crystal; space group; functional; theoretical band gap E_g [eV]
MnFeCo3Ni3; P-4m2; revTPSS; 0.00
Y2Bi2PCl; P3m1; PBE+D3(BJ); 0.00